Simulation summary

Formula, Symmetry, Case, Theory, Remark, Result
Ti6CO2 (001), Pnnm, 4.4 Å thick film, HISS, -, density of states within about 0.2 eV of the Fermi energy 0.493 states/eV per atom
BaScCuTe3, P21/m, -, DFT (PBEsol), doubtful: the gap is so narrow that the bands may be crossed or inverted, calculated minimum direct band gap 0.060 eV
Mg2AuGaSe4, I-42m, -, PET-OMat-S (machine-learned potential), -, Hill-averaged shear modulus GH 17.87 GPa; VRH-averaged elastic modulus E 47.89 GPa; single-crystal elastic constant C11 66.68 GPa; single-crystal elastic constant C12 45.64 GPa; single-crystal elastic constant C13 40.45 GPa; single-crystal elastic constant C33 63.90 GPa
SrMg4Ge3, P4/mmm, "Ca substituting for Sr, 1 in 4", r2SCAN meta-GGA, -, density of states within about 0.4 eV of the Fermi energy 0.141 states/eV per atom
VIr3, P63/mmc, -, r2SCAN+SOC, -, density of states within about 0.2 eV of the Fermi energy 0.380 states/eV per atom
MgLa2PtO6, P21/c, -, r2SCAN+D3(BJ)-ATM, -, formation enthalpy -2.80 eV/atom
TiCuGeSi, P4/nmm, -, r2SCAN meta-GGA, -, average volume per atom 14.2 Å³ per atom
MgRhPdZn, F-43m, "calcium replacing magnesium, on 1 of 8 sublattice sites", HSE06 hybrid DFT, -, density of states within about 0.4 eV of the Fermi energy 0.205 states/eV per atom